Simulation summary

| Formula | Space group | Functional | Remark | Mean altermagnetic splitting in HSE06 [eV] |
|---|---|---|---|---|
| TiTcO4 | P-42_1m | a test of r2SCAN+U's magnetic order (no splitting calculated) | not an altermagnet | 0.000 |